{"compound": "cubic AlN", "space_group": "F4̄3m, #216", "system": "under (111)[112̄] shear, all other stress components relaxed", "method": "DFT (PBEsol)", "remark": "the same calculation in r2SCAN missed its lab check", "theoretical shear strength at the first true-stress peak [GPa]": 10.5}